First-principles data

- bare Si(100) in the p(2×2) buckled-dimer reconstruction, C atom (in C5O5W; bonded to O and W; one of 5 alike) of reacted W(CO)6 (split into C5O5W (on Si) and CO (on Si)), adsorbate coverage of 0.85 per nm²: r2SCAN ΔSCF on r2SCAN+rVV10 geometries (remark: its lab check passed, but had no case like this; other products may be lower; less sure, as electrons probably drifted into a level that the hole pulls down) C 1s core ionization energy (relative to the vacuum level of the surface with no adsorbate, calibrated using one experimental peak) 291.77 eV
- gaseous ethylbenzene (PhEt), C atom (bonded to H and 2 C; the 3rd highest in binding energy of 3 such; one of 2 alike), isolated-molecule calculation: PBEsol ΔSCF on r2SCAN+rVV10 geometries C 1s CEBE (vs. vacuum, calibrated to one measured line) 290.08 eV, C 1s XPS peak shift in binding energy, referenced to C with 4 bonded H neighbours in CH4 vapour -0.76 eV
- NiSi(010) (clean surface, Pnma indexing, b = shortest axis), C atom (in C3H9Si; bonded to 3 H and Si; one of 3 alike) of reacted SiMe3F (split into C3H9Si (on Si) and F (on Si)), adsorbate coverage of 0.89 per nm²: r2SCAN ΔSCF on r2SCAN+rVV10 geometries (remark: its lab check passed, but had no case like this; the thin slab distorts; the surface is metastable, as it has a lower form; other products may be lower) carbon 1s electron binding energy below the Fermi level after calibration against a single experimental peak 283.62 eV
- hydroxylated α-cristobalite SiO2(101) (single silanols, 4.9 OH/nm²), C atom (in C2H5Zn; bonded to 2 H, C and Zn) of the adsorbed product of the step O-SiMe3* + ZnEt2 → O-ZnEt* + SiMe3Et (earlier: SiMe3(NMe2) binds at O-H and loses NMe2 as HNMe2), adsorbate coverage of 0.61 per nm²: PBEsol ΔSCF on r2SCAN+rVV10 geometries (remark: its lab check passed, but had no case like this; the product may have lower forms) C 1s core ionization energy (relative to the vacuum level of the surface with no adsorbate, calibrated using one experimental peak) 289.85 eV